First-principles data

Task: estimate the PET-OMAD-S (machine-learned potential) result for Ta2TiSi6(001) (C222) (13.1-Å-thick slab).
Answer: surface energy γ 2.4 J/m2

Q: What does PBE+D3 give for ordered K0.4Na0.6Cl (I4/mmm) (remark: doubtful: it includes the strain energy of another functional's geometry)?
A: The enthalpy of formation is -2.0 eV per atom.

Q: What does r²SCAN+D4 give for a Te substitutional on Br in wurtzite AgBr (P63mc) (1-in-24 replacement)?
A: The calculated widest DOS gap near the Fermi level EF is 1.267 eV and the calculated occupied-unoccupied gap is 0.000 eV.
In experiments on undoped AgBr (Fm-3m), the band gap is 2.68 eV.

Task: estimate the PBE+D3(BJ) result for the (100) surface of monoclinic InGaO3 (C2/m) (12.7 Å film) (remark: doubtful: it includes the strain energy of another functional's geometry).
Answer: surface energy γ 0.7 J/m2